Simulation summary

crystal, symmetry, system, method, remark, log10 of the equilibrium concentration of dissolved Ar in atoms per host atom at 100 °C, log10 of the equilibrium concentration of dissolved Ar in atoms per host atom at 400 °C, log10 of the equilibrium concentration of dissolved Ar in atoms per host atom at 800 °C
cubic Al, "Fm-3m, cubic", "vacancy-trapped argon, vacancies in equilibrium, under 1 bar of Ar, if no compound forms", r2SCAN+rVV10 on rescaled r2SCAN geometries, not checked against measurements, -77.9, -46.1, -31.2